HSE06 on r2SCAN geometries predicts that an In atom (neighbours O at 2.14, 2.17, 2.18, 2.18, 2.19 and 2.29 Å; nearest metal In at 3.22 Å; 3.72 Å from the defect) at interstitial H (charge 0; as H on metal; nearest metals Zn at 1.9 Å, In at 2.7 Å, Ga at 2.9 Å, Ga at 3.2 Å and In at 3.2 Å) in a-InGaZnO$_{4}$ (remark: a learned potential made the glass; the structure isn't a minimum in HSE06; this form is never the stable one in HSE06) has a net s spin on the atom (in its PAW sphere) of -0.001 electrons, a net p spin on the atom (in its PAW sphere) of -0.001 electrons and a net d spin on the atom (in its PAW sphere) of 0.001 electrons.